First-principles data

DFT (PBEsol) predicts that a single Co adatom on Cu(111) covered by one pseudomorphic Ni layer (remark: not checked against measurements; the added element's arrangement is assumed) has a hopping diffusion barrier in the easiest direction of 0.132 eV.
r²SCAN+rVV10 predicts that a single Sn adatom on 4H-SiC(0001), with one H on each top Si atom (remark: this method missed its lab check on barriers) has a hopping diffusion barrier in the easiest direction of 0.155 eV.
DFT (PBEsol) predicts that isolated Mn_ad on W(110) (biaxial tension, ε = 3%) (remark: not checked against measurements; functionals disagree on its spin) has a hopping diffusion barrier in the easiest direction of 0.411 eV.
DFT (PBEsol) gives a single Ni adatom on Ru(0001) under 3% of biaxial tension (remark: not checked against measurements) a hopping diffusion barrier in the easiest direction of 0.409 eV.
DFT (PBEsol) predicts that a single Sn adatom on Re(0001) (remark: the same calculation in r2SCAN+rVV10 missed its lab check on barriers) has a hopping diffusion barrier in the easiest direction of 0.123 eV.
r²SCAN+rVV10 gives a single N adatom on Mo(211) (remark: this method missed its lab check on barriers; the slab's magnetism may be an artefact) a hopping diffusion barrier in the easiest direction of 0.655 eV.
rev-vdW-DF2 predicts that one V adatom on a bare (010)-oriented NiSi surface (Pnma cell with its shortest axis along b) (remark: the same calculation in r2SCAN+rVV10 missed its lab check on barriers; the adatom is metastable, as it's lower once it enters or rearranges the surface; probably depends on the cell's size; functionals disagree on its spin; the thin slab distorts; the surface is metastable, as it has a lower form) has a hopping diffusion barrier in the easiest direction of 1.438 eV and a hopping diffusion barrier in the second easiest direction of 1.968 eV.
RPBE predicts that isolated Mn_ad on Rh(111) (biaxial tension, ε = 3%) (remark: not checked against measurements) has a hopping diffusion barrier in the easiest direction of 0.132 eV.
rev-vdW-DF2 predicts that a single Al adatom on uncoated GaAs(110) (remark: the same calculation in r2SCAN+rVV10 missed its lab check on barriers) has a hopping diffusion barrier in the easiest direction of 0.199 eV and a hopping diffusion barrier in the second easiest direction of 0.598 eV.
RPBE gives a Pt adatom on Al(100) (remark: the same calculation in r2SCAN+rVV10 missed its lab check on barriers; the adatom is partly embedded, or the surface buckles under it) a hopping diffusion barrier in the easiest direction of 1.961 eV.
RPBE gives a Co adatom on Ta(100) (remark: the same calculation in r2SCAN+rVV10 missed its lab check on barriers) a hopping diffusion barrier in the easiest direction of 1.297 eV.
r²SCAN+rVV10 gives a single Si adatom on uncoated ZrN(100) (remark: this method missed its lab check on barriers; the program warned about an electronic state) a hopping diffusion barrier in the easiest direction of 2.123 eV.
RPBE predicts that a single Al adatom on Os(0001) (remark: the same calculation in r2SCAN+rVV10 missed its lab check on barriers) has a hopping diffusion barrier in the easiest direction of 0.233 eV.
RPBE gives an isolated Ti adatom on Ag(111) under 1.5% biaxial compressive strain (remark: not checked against measurements) a hopping diffusion barrier in the easiest direction of 0.012 eV.
DFT (PBEsol) predicts that an Ag adatom on Au(100) (remark: the same calculation in r2SCAN+rVV10 missed its lab check on barriers) has a hopping diffusion barrier in the easiest direction of 0.634 eV and a barrier for exchange with a surface atom of 0.490 eV.
r²SCAN+rVV10 gives a single Co adatom on Ir(111) covered by one pseudomorphic Pt layer (remark: not checked against measurements; the added element's arrangement is assumed) a hopping diffusion barrier in the easiest direction of 0.127 eV.
rev-vdW-DF2 predicts that a single O adatom on uncoated TiC(100) (remark: the same calculation in r2SCAN+rVV10 missed its lab check on barriers) has a hopping diffusion barrier in the easiest direction of 1.323 eV.
r²SCAN+rVV10 gives a single Ti adatom on monolayer MoS2 under 1.5% of biaxial tension (remark: this method missed its lab check on barriers; the adatom is metastable, as it's lower once it enters or rearranges the surface; it may sink or react before it hops; may depend on the cell and k-mesh; functionals disagree on its spin) a hopping diffusion barrier in the easiest direction of 0.495 eV.
rev-vdW-DF2 predicts that a single Zn atom adsorbed on monolayer 1T-HfS2 (remark: the same calculation in r2SCAN+rVV10 missed its lab check on barriers) has a hopping diffusion barrier in the easiest direction of 0.029 eV.
DFT (PBEsol) gives a single Mo adatom on Ti(0001) under 3% of biaxial compression (remark: not checked against measurements; a lower route may have been missed; probably depends on the cell's size; the program warned about an electronic state; functionals disagree on its spin; the clean slab's structure differs between functionals) a hopping diffusion barrier in the easiest direction of 0.276 eV.
rev-vdW-DF2 predicts that a single C atom adsorbed on monolayer 1T-PtSe2 (remark: the same calculation in r2SCAN+rVV10 missed its lab check on barriers; the adatom is metastable, as it's lower once it enters or rearranges the surface; it may sink or react before it hops) has a hopping diffusion barrier in the easiest direction of 1.670 eV.
DFT (PBEsol) gives a single Al atom adsorbed on monolayer 1T-PtS2 (remark: the same calculation in r2SCAN+rVV10 missed its lab check on barriers; the adatom is metastable, as it's lower once it enters or rearranges the surface; it may sink or react before it hops) a hopping diffusion barrier in the easiest direction of 0.393 eV.
RPBE gives a single Nb adatom on Zr(0001) (remark: the same calculation in r2SCAN+rVV10 missed its lab check on barriers; the slab's magnetism may be an artefact) a hopping diffusion barrier in the easiest direction of 0.113 eV.
r²SCAN+rVV10 gives an Al adatom on Pd(100) (remark: this method missed its lab check on barriers; the slab's magnetism may be an artefact) a hopping diffusion barrier in the easiest direction of 1.203 eV and a barrier for exchange with a surface atom of 0.603 eV.